Simulation summary

DFT-HSE06 predicts that the C_O-Ta_Hf complex in baddeleyite-type HfO2 (remark: the host may rearrange around C_O–Ta_Hf(+5); C_O–Ta_Hf(+5) may not be converged) has a metastable transition level above valence band (+6/+5) of 1.02 eV and a metastable transition level below conduction band (+6/+5) of 4.66 eV.